Computed values

- hexagonal GaLaNiPd (P-6m2, #187): r2SCAN meta-GGA colour parameter L* 79, CIE 1976 a* coordinate -5, color parameter b* 7, chroma (C*ab) 9
- cubic Ni6SrY12 (Im-3, #204): r2SCAN meta-GGA colour parameter L* 80, CIE 1976 a* coordinate 2, color parameter b* 1, chroma (C*ab) 2
- orthorhombic AlCaGa3Ir (Pmma, #51): r2SCAN meta-GGA colour parameter L* 79, CIE 1976 a* coordinate 0.00, color parameter b* -4, chroma (C*ab) 4
- Ag2AuSnSe4 (I-42m): r2SCAN+rVV10 colour parameter L* 52, CIE 1976 a* coordinate 14, color parameter b* -2, chroma (C*ab) 14
- ZrPd8Zn2 (C2/m): r2SCAN meta-GGA colour parameter L* 81, CIE 1976 a* coordinate 1, color parameter b* 0.00, chroma (C*ab) 1
- monoclinic GeSb2TeY4 (P2/m, #10): r2SCAN+rVV10 colour parameter L* 68, CIE 1976 a* coordinate 0.00, color parameter b* 5, chroma (C*ab) 5
- SrRh2Sb (R-3m): r2SCAN meta-GGA colour parameter L* 69, CIE 1976 a* coordinate 11, color parameter b* -5, chroma (C*ab) 12
- tetragonal CuGaGeTi (P4/nmm, #129): r2SCAN meta-GGA colour parameter L* 77, CIE 1976 a* coordinate -1, color parameter b* -1, chroma (C*ab) 2